Simulation summary

Task: estimate the DFT-LDA result for a neutral Fe-on-Co antisite (next to 2 Co, 2 Fe, 2 Mn and 6 Ni) in MnFe2Co3Ni6 (space group P2/m) (24-atom cell, from the pure elements) (remark: doubtful: it includes the strain energy of another functional's geometry).
Answer: formation energy 0.13 eV

Task: estimate the GGA-PBEsol result for BaFe2Si2 (space group No. 139).
Answer: bulk modulus 72 GPa

Q: What does SG4 give for BaRhIrSn2 (space group No. 22)?
A: The density of states within about 0.4 eV of the Fermi level is 0.506 states/eV per atom.

Q: What does GGA-PBEsol give for CuZn2Al (space group I4/mmm)?
A: The elastic Debye temperature is 222.5 K.

Task: estimate the HSE result for the (0 1 0) facet of Au2GaSn2 (space group No. 36) (13.0 Å thick film).
Answer: work function 4.22 eV

Task: estimate the GGA-PBEsol result for V_{Ti}^{×} (next to 8 Fe) in Ti3MnFe2 (space group No. 123) (cell size N_atoms = 24).
Answer: mean outward shift of the defect site's first shell of neighbours 0.013 Å and largest shift of a host atom 0.142 Å

Q: What does GGA-PBEsol give for a neutral Se vacancy (site 2 of 4) in CdHg4SSe4 (space group Imm2) (30-atom cell)?
A: The calculated widest gap near the Fermi level is 0.484 eV and the calculated gap between filled and empty levels is 0.484 eV.

Task: estimate the HSE result for SrCaNiZn (space group No. 160).
Answer: density of states within about 0.4 eV of the Fermi level 0.537 states/eV per atom

Task: estimate the r²SCAN result for Ir4CoAl5 (space group No. 123).
Answer: calculated band gap 0.00 eV

Q: What does TM give for Ti3Ni4Ge2SnSi (space group No. 44) (remark: doubtful: it includes the strain energy of another functional's geometry)?
A: The formation energy is -0.62 eV per atom.

Q: What does PET-OMat-S (machine-learned potential) give for IrCo4Al5 (space group No. 65)?
A: The lowest optical phonon at the zone centre (negative if imaginary) is 86.11 cm⁻¹.

Q: What does HISS give for the (1 1 1) facet of Tl2ReCl6 (space group No. 225) (22.5 Å thick film) (remark: not the ground state)?
A: The calculated band gap is 3.51 eV.

Task: estimate the r2SCAN+SOC result for Ni2AuGa (space group No. 123) (remark: doubtful: the average over energy may be far from the value at the Fermi level itself, and can even change the other way).
Answer: density of states within about 0.4 eV of the Fermi level 0.635 states/eV per atom

Q: What does r2SCAN50 give for V_{Cs}^{×} in CsRbHgSn (space group No. 38) (cell size N_atoms = 32)?
A: The largest spin moment on one atom is 0.254 μB.

Q: What does HSE give for Sc4Pt2AgZn (space group No. 166)?
A: The calculated band gap is 0.00 eV.

Q: What does r²SCAN give for the (010) surface of Sn5S6 (space group C2/m) (5.6 Å film)?
A: The work function is 4.91 eV.